formula	case	functional	remark	result
antipolar Pbca ZrO2 (001) slab in vacuum (6 cation layers)	indexed on a 10.1 × 5.3 × 5.1 Å cell, at -3% biaxial strain, bare	r²SCAN+rVV10	not checked against measurements; the k-mesh can miss a band edge	ionisation energy (mean of both faces) 6.80 eV; electron affinity (mean of both faces) 3.07 eV; calculated band gap (counting any surface states) 3.7 eV
AlN(0001)-2×2, N adatom structure, H-covered	reaction H* → H(g) (desorption of a radical) at a surface N adatom, 1.00 nm² cell	RPBE//r²SCAN+rVV10	not checked against measurements	desorption energy 4.92 eV
pair of neutral Se and Mo atoms in vacuum	lowest electronic state found, the interaction energy over the bare nuclei's repulsion	scalar-relativistic r²SCAN	not checked against measurements	screening function (0.3 Å apart) 0.131; screening function (0.35 Å apart) 0.102; screening function (0.4 Å apart) 0.0812; screening function (0.45 Å apart) 0.0663; screening function (0.5 Å apart) 0.0535; screening function (0.6 Å apart) 0.0340
SiCl4* → SiCl3* + Cl* on the Si-terminated Mo5Si3(110) surface	-	rev-vdW-DF2	not checked against measurements	reaction energy (each species adsorbed separately) -1.62 eV
amorphous InGaZnO4 cooled from the melt at 3 K/ps	O atom (bonded to 1 In, 2 Ga and 1 Zn; 2.95 Å from the defect) at an O vacancy (charge +2; the missing O was bonded to 3 Ga; nearest metals Ga at 1.7 Å, Ga at 2.1 Å, Ga at 2.7 Å, Ga at 2.7 Å and In at 3.3 Å)	DFT (r2SCAN)	not checked against measurements; a learned potential made the glass; includes a lasting rearrangement of the glass; without the cell's charged background, about 0.2 eV higher per unit of positive charge; with the core hole its sign may differ	initial-state O 1s binding-energy shift (relative to its element's mean in the defect-free film) -0.15 eV; initial-state O 1s binding-energy shift (relative to the same atom without the defect) -0.07 eV
Si(100)-(2×1), with one F on each dimer atom	one impact of a neutral 50 eV Ar atom, incident along the normal, on a line that passes 1.31 Å from Si 2.5 Å below the top and 0.63 Å from Si 3.9 Å below the top, slab at 0 K, at the moment of the greatest force on the projectile	DFT (r2SCAN)	not checked against measurements; one trajectory, not a mean	potential energy (relative to the slab at rest and the projectile far away) 23.48 eV
Mo(EtCp)2 adsorbed on Mo(110)	-	rev-vdW-DF2	-	net Bader charge on the adsorbate -1.16 e; work function change on adsorption (one adsorbate per 1.75 nm²) -1.07 eV; highest harmonic wavenumber of the adsorbate 3137 cm-1
subsurface interstitial F under the Si-terminated Mo3Si(110) surface	1.5 F atoms/nm², most stable site up to 2.15 Å deep	rev-vdW-DF2	-	vibrational frequency of F in the fixed host (lowest of three modes) 223 cm⁻¹; vibrational frequency of F in the fixed host (middle of three modes) 299 cm⁻¹; vibrational frequency of F in the fixed host (highest of three modes) 396 cm⁻¹